First-principles data

Formula	Space group	System	Theory	Remark	Electron affinity (semilocal DFT) [eV]	Ionisation potential from a semi-local functional [eV]	expt.
MgCdTe2	Pmn21	(010) surface	r2SCAN+rVV10	-	3.85	5.85	-
CuZn₂GaTe₄(110) slab	#121	-	r2SCAN+rVV10	-	3.69	4.98	-
Ca₃TeO₆(001) slab	#14	-	r2SCAN meta-GGA	from the mean of two faces 0.9 eV apart; about 1.5 eV less on a face of like energy	1.46	5.81	-
Rb2SnO2S	Cmcm	(110) surface	r2SCAN+rVV10	about 0.6 eV less on a face of like energy	1.05	3.81	-
ordered In₀.₈₇₅Ga₀.₁₂₅As(100) slab	#115	-	r2SCAN+rVV10	-	4.66	5.02	-
Sc₃AlO₆(213̄4) slab	#148	-	r2SCAN meta-GGA	-	1.31	6.29	-
LiUO₂(BO₃)	#14	(100) surface	r2SCAN+rVV10	-	5.35	7.71	-
corundum-type Ga₂O₃(0001) slab	-	-	r2SCAN+rVV10	-	3.48	7.07	Ga2O3 (β): electron affinity = 4 eV (bulk)
LiCaAlF₆(101̄0) slab	#163	-	r2SCAN+rVV10	-	0.86	9.66	-
LiAgSiF6	P-31c	(10-10) surface	r2SCAN+rVV10	-	2.44	6.13	-
AgHg₂AlSe₄(001) slab	#121	-	r2SCAN+rVV10	-	4.99	5.49	-
Pr3TaO4Br6	P63/m	(10-10) surface	r2SCAN+rVV10	4f levels left out	4.61	7.97	-
Cs₃BP₂(111̄) slab	#15	-	r2SCAN+rVV10	about 0.7 eV less on a face of like energy	0.77	2.85	-
Li₂In₂SiSe₆(010) slab	#9	-	r2SCAN+rVV10	-	4.50	6.45	-
ordered Sc₀.₅In₀.₅N(010) slab	#26	-	r2SCAN meta-GGA	-	3.59	5.70	-
BaLaCuSe₃(101) slab	#62	-	r2SCAN+rVV10	about 0.9 eV less on a face of like energy	4.03	5.42	-